With RPBE on r2SCAN geometries, we obtain for Si diffusion via vacancies in cubic Au (gold) [Fm-3m, no. 225] (substituting for Au, as a complex with a vacant Au site) (remark: not checked against measurements) a highest saddle-point energy for solute jumps, relative to the most stable solute–vacancy pair of 0.06 eV.